DFT results

crystal	symmetry	system	theory	remark	result
Li2AuIn	F-43m	holes	HSE06 + spin-orbit coupling	-	Seebeck coefficient at 900 K (doping 1e+18 per cm³) -1 μV/K; Seebeck coefficient at 900 K (doping 1e+19 per cm³) -1 μV/K; Seebeck coefficient at 900 K (doping 1e+20 per cm³) -1 μV/K; Seebeck coefficient at 900 K (doping 1e+21 per cm³) -1 μV/K
Cs2SnAs2	Ibam, no. 72	-	r2SCAN + spin-orbit coupling	The undoped crystal's own electrons and holes change the coefficient by 10 μV/K or more up to 10¹⁸ per cm³ at 900 K, and the second set's often at heavier doping and lower temperature too. Those values hang on the gap, and on giving electrons and holes the same relaxation time. r2SCAN usually makes a gap too narrow. HSE06 gives these bands a gap of 1.68 eV	undoped Seebeck coefficient (a, 900 K) 164 μV/K; undoped Seebeck coefficient (b, 900 K) 381 μV/K; undoped Seebeck coefficient (c, 900 K) -477 μV/K
K2(HF)4(HF2)F	P21/c, no. 14	-	r²SCAN	-	rms displacement at 298 K (K, a) 0.168 Å; rms displacement at 298 K (K, b) 0.166 Å; rms displacement at 298 K (K, c) 0.150 Å; rms displacement at 298 K (H, a) 0.190 Å; rms displacement at 298 K (H, b) 0.202 Å; rms displacement at 298 K (H, c) 0.197 Å
VO(SeO3)	P21/c	-	r2SCAN+U	-	highest phonon frequency 1023 cm-1; highest longitudinal phonon frequency at gamma 994 cm-1; mean phonon frequency 395 cm-1; Debye temperature of the mean phonon frequency 759 K; widest phonon gap 20 cm-1; zero point energy 73.5 meV/atom
Ba2GeTe4	Ama2, no. 40	-	r2SCAN+rVV10	-	calculated least direct gap with spin-orbit coupling 1.00 eV
Ca2SiSe4	Ama2, no. 40	-	r2SCAN+rVV10	-	mean phonon frequency (Ca) 149 cm-1; mean phonon frequency (Si) 373 cm-1; mean phonon frequency (Se) 138 cm-1
manganese(IV) carbonate	P21/c, no. 14	-	r2SCAN+U	-	vibrational free energy (50 K) 115 meV/atom; vibrational free energy (100 K) 114 meV/atom; vibrational free energy (200 K) 109 meV/atom; vibrational free energy (298 K) 98 meV/atom; vibrational free energy (600 K) 38 meV/atom; vibrational free energy (1000 K) -89 meV/atom
Rb3Sc(OH)6	R-3c	holes	HSE06 + spin-orbit coupling	The holes are so heavy that they may hop rather than move in bands, which the calculation assumes	Seebeck coefficient at 300 K (doping 1e+18 per cm³) 783 μV/K; Seebeck coefficient at 300 K (doping 1e+19 per cm³) 585 μV/K; Seebeck coefficient at 300 K (doping 1e+20 per cm³) 387 μV/K; Seebeck coefficient at 300 K (doping 1e+21 per cm³) 193 μV/K
holmium oxychloride	P4/nmm, no. 129	at 600 kelvin	r²SCAN	-	lattice thermal conductivity 2.6 W/(m K); isotopically pure lattice thermal conductivity 2.6 W/(m K); lattice thermal conductivity in 100 nm grains 2.4 W/(m K); lattice thermal diffusivity 1.1 mm²/s; isochoric heat capacity 2.40 MJ/(m³ K); heat capacity weighted anharmonic linewidth percent of frequency 5.4
Gd3CuGeS7	P63, no. 173	-	r²SCAN	-	rms displacement along one axis at 0 K (Gd) 0.036 Å; rms displacement along one axis at 0 K (Cu) 0.049 Å; rms displacement along one axis at 0 K (Ge) 0.040 Å; rms displacement along one axis at 0 K (S) 0.050 Å
K2GeF6	P-3m1	at 300 K	r²SCAN	-	lattice thermal conductivity (a) 1.2 W/(m K); lattice thermal conductivity (b) 1.2 W/(m K); lattice thermal conductivity (c) 1.1 W/(m K)
GaSi23	Pm-3n, no. 223	at 300 kelvin	r²SCAN	-	frequency below which heat is carried in 100 nm grains (50%) 117 cm-1; frequency below which heat is carried in 100 nm grains (90%) 245 cm-1
rock-salt lead telluride	-	free carriers (electrons)	HSE06 + spin-orbit coupling	-	highest power factor over relaxation time (300 K) 5.1 ×10¹⁰ W/(m K² s); highest power factor over relaxation time (600 K) 22 ×10¹⁰ W/(m K² s); highest power factor over relaxation time (900 K) 51 ×10¹⁰ W/(m K² s)
Cu2HgSnTe2S2	Fmm2, no. 42	-	r2SCAN+rVV10	may be too low, without LO-TO splitting	highest phonon frequency 306 cm-1
PbZrO3	Cm	-	r²SCAN	-	vibrational free energy (50 K) 50 meV/atom; vibrational free energy (100 K) 47 meV/atom; vibrational free energy (200 K) 31 meV/atom; vibrational free energy (298 K) 7 meV/atom; vibrational free energy (600 K) -107 meV/atom; vibrational free energy (1000 K) -315 meV/atom
Sr8V6O19	C2, no. 5	-	r2SCAN+U and HSE06	signs depend on the cell's orientation	piezoelectric strain coefficient (d14) 0.2 pC/N; piezoelectric strain coefficient (d16) 1.3 pC/N; piezoelectric strain coefficient (d21) -0.2 pC/N; piezoelectric strain coefficient (d22) 2.5 pC/N; piezoelectric strain coefficient (d23) -0.3 pC/N; piezoelectric strain coefficient (d25) 0.2 pC/N